Simulation summary

When an O atom (neighbours Ga at 1.86 Å (which has 4 O), In at 2.08 Å (5 O), Zn at 2.24 Å (6 O), In at 2.30 Å (4 O); 3.53 Å from the defect) at an O vacancy holding one H (charge -1; as H on metal; the missing O was bonded to 2 In, 1 Ga and 1 Zn; nearest metals In at 1.9 Å, Ga at 1.9 Å, Zn at 2.0 Å, In at 2.7 Å and Ga at 3.6 Å) in amorphous InGaZnO4 generated with a cooling rate of 270 K/ps is calculated with HSE06 ΔSCF on r²SCAN geometries (remark: not checked against measurements; a learned potential made the glass; it may ionize in a larger cell; metals trap two of the electrons, and in HSE06 such forms are almost never as stable as charge +1; without the cell's charged background, about 0.2 eV higher per unit of positive charge), the O 1s core-level shift (CLS) from the mean O binding energy in the pristine film is 0.03 eV.